Simulation summary

| formula | symmetry | functional | result |
|---|---|---|---|
| SrMg2Sb2O8 | R-3 | HSE | calculated E_g^dir 3.836 eV; harmonic average of the effective mass of holes over crystal directions 2.614 m0 |
| Br₃ClCsOV | P1 | DD-PBE0+SOC | calculated E_g^dir 2.893 eV |